Calculated properties

- silicon, interstitial Fe paired with a substitutional Al impurity, total spin moment of 4 μB in the +1 charge state and 3 μB in the 0 charge state: r2SCAN (remark: one charge would lose its carrier to a band; the carrier changes its orbital on the way; such barriers missed their lab check, and real ones can be far lower) Marcus electron-capture barrier, q = +1 1.53 eV, classical barrier for hole capture at charge state 0 (configuration-coordinate diagram) 0.03 eV, Marcus barrier for hole capture in charge state 0 0.03 eV